## Si4CGe3 (space group Pmm2, orthorhombic), P on the Si site (site 8 of 8), 6.25% P
DFT (PBEsol) results
average DOS within approximately ±0.4 eV of the Fermi level: 0.143 states/eV per atom